Computed values

1. wurtzite aluminium nitride [P6$_{3}$mc, hexagonal], yttrium–hydrogen complex ($\mathrm{Y_{Al}}$–$\mathrm{H_{i}}$), charge 0, spin 1/2, about Cs symmetry, nucleus: Al with 4 N at 1.88 to 1.89 Å, 3.9 Å from the atom with the most spin, mean of 2 alike: HSE06 hybrid DFT (remark: this charge is never the stable one; the isotropic part lacks core polarization) principal ²⁷Al hyperfine value (smallest in size) 25.8 MHz, principal ²⁷Al hyperfine value (middle in size) 25.9 MHz, principal ²⁷Al hyperfine value (largest in size) 36.0 MHz